DFT results

orthorhombic BiPbK2Sb [#46]
functional: SCAN
remark: doubtful: it includes the strain energy of another functional's geometry
energy of mixing from K2PbSb2 and K2PbBi2 in the Ibam structure: 1.155 meV/atom